Simulation summary

3C-SiC [F-43m], interstitial Ni, charge +1, 1 unpaired electron, no free-carrier scattering by HSE06 (partly with r²SCAN force constants) + T-matrix and Boltzmann transport (remark: the same calculation in r2SCAN missed its lab check on dopants that give free carriers; the defect's scattering is probably a little low; leaves out scattering by the defect's spin or reorientation; may not be converged in the phonon mesh; rough, as it's largely extrapolated to long waves) => lattice thermal conductivity (LTC) with 1 × 10^21 defects/cm^3 at room temperature 74.0 W/m·K